With r²SCAN+rVV10, we obtain for an O atom (bonded to C, and to Si of the surface; accepting an H bond from O) of intact adsorbed hexafluoroacetylacetone (enol) on clean NiSi(010) (Pnma setting, b the shortest axis) (adsorbed at an areal density of 0.89/nm²) (remark: the thin slab distorts; the surface is metastable, as it has a lower form) an O–C bond length of 1.43 Å, a length of the O-Si bond to the substrate of 1.77 Å, a length of the hydrogen bond accepted from oxygen, measured between H and the acceptor of 1.50 Å and a height h above the top non-H atom of the adsorbate-free slab of 1.7 Å.

Calculations on the Rh(111)/wz-AlN(0001)/Rh(111) heterostructure under short-circuit conditions (8 cation layers thick, fcc Rh strained to match the film, abrupt interfaces, single domain) with HSE06 band edges on the r²SCAN+rVV10 line-up (remark: this method missed its lab check) yield a Φ_n (P pointing away from the interface) of 3.49 eV, an E_C − E_F at the interface that the polarisation points towards of 3.41 eV, a Φ_p (P pointing away from the interface) of 2.18 eV and a hole barrier height for polarization directed toward the interface of 2.26 eV.

With LAK on r²SCAN geometries, we obtain for ZnO:Ta (P63mc, [Ta] = 1.2×10²¹ cm⁻³, 2.78% of Zn sites) (regular array of uncharged dopant atoms, r2SCAN-optimized cell of the undoped host, site point group 3m, spin-orbit effects omitted) (remark: not checked against measurements; its carriers are neither clearly free nor bound) a mean E − E_VBM of the Ta d level in the CB of 4.19 eV, an E_bottom(Ta d level in CB) − E_V of 3.89 eV, a highest energy of the Ta d manifold in the CB relative to the VB edge of 4.80 eV, a Ta d-level occupancy (level in the CB) of 0.0 % and a Ta contribution to the Ta d-derived level in the conduction band of 45 %.

With transition-state theory on optB88-vdW//r²SCAN+rVV10, we obtain for the reaction Hf(NEtMe)4 → C12H31HfN4* + H* (by C-H scission; Hf(NEtMe)4 = tetrakis(ethylmethylamido)hafnium) at a full inhibitor layer of butanethiol (bound by BuSH → C4H9S* + ½ H2; 6.1 per nm²), less one molecule per cell, on clean Cu(111) (A = 1.48 nm², P = 10 Pa) (remark: not checked against measurements; a surface atom is drawn up, over an unknown barrier; an unconfirmed saddle; with estimated vibrations) a log10 of the reverse rate constant in s⁻¹ at 250 °C of 10.0.